First-principles data

crystal  system  functional  remark  dissociation energy at 0 K [eV]
gas-phase dissociation Pt(CO)3(PMe3)⁺ → Pt(CO)3⁺ + PMe3  -  ωB97M-V//ωB97X-D3(BJ)  not checked against measurements; far from the other functionals  2.50
gas-phase dissociation Ni(CO)3(CNMe)⁻ (in loosely held pieces) → Ni(CO)3⁻ + CNMe  CNMe: methyl isocyanide  ωB97M-V//ωB97X-D3(BJ)  not checked against measurements; the double hybrid and the other functionals disagree  0.41
the gas-phase dissociation NbF5(SMe2)⁻ → NbF5⁻ + Me2S  -  ωB97M-V//ωB97X-D3(BJ)  not checked against measurements  0.56
gas-phase dissociation Hf(MeCp)(NMe2)⁺ (rearranged) → Hf(MeCp) + NMe2⁺ (rearranged)  -  ωB97M-V//ωB97X-D3(BJ)  not checked against measurements  4.16
gas-phase dissociation V(SMe)4⁻ → V(SMe)3 + SMe⁻  -  ωB97M-V//ωB97X-D3(BJ)  not checked against measurements; far from the other functionals  3.13
gas-phase dissociation MnEt(CO)4⁺ → Mn(CO)4 + C2H5⁺  -  ωB97M-V//ωB97X-D3(BJ)  not checked against measurements; far from the other functionals; the double hybrid and the other functionals disagree; a ground state's spin is unsure  3.22
gas-phase dissociation SeMe(OSiMe3)⁻ → Se(OSiMe3)⁻ + CH3  -  ωB97M-V//ωB97X-D3(BJ)  not checked against measurements  1.26
gas-phase dissociation Fe(CO)4(PMe3)⁺ → Fe(CO)3(PMe3) + CO⁺  -  ωB97M-V//ωB97X-D3(BJ)  not checked against measurements; the double hybrid and the other functionals disagree; a ground state's spin is unsure  9.26
the gas-phase dissociation Hf(allyl)(NMe2)3⁻ → Hf(NMe2)3⁻ + allyl  -  ωB97M-V//ωB97X-D3(BJ)  not checked against measurements  3.06
gas-phase dissociation Ni(allyl)(hfac)⁻ → Ni(hfac) + allyl⁻  hfac: hexafluoroacetylacetonato  ωB97M-V//ωB97X-D3(BJ)  not checked against measurements  3.31
gas-phase dissociation Se(NH2)(OtBu)⁺ → Se(NH2)⁺ + OtBu  -  ωB97M-V//ωB97X-D3(BJ)  not checked against measurements; spin-contaminated  2.98
gas-phase dissociation Ti(NH2)(NMe2)2⁺ → Ti(NH2)(NMe2) + NMe2⁺ (rearranged)  -  ωB97M-V//ωB97X-D3(BJ)  not checked against measurements; a structure keeps a stray imaginary mode  3.35
the gas-phase dissociation CrCp(CO)(NO)⁺ → CrCp(CO)⁺ + NO  -  ωB97M-V//ωB97X-D3(BJ)  not checked against measurements; a ground state's spin is unsure; spin-contaminated  1.29
the gas-phase dissociation AsMe2(tBu)⁺ → AsMe2 + tBu⁺  -  ωB97M-V//ωB97X-D3(BJ)  not checked against measurements  1.39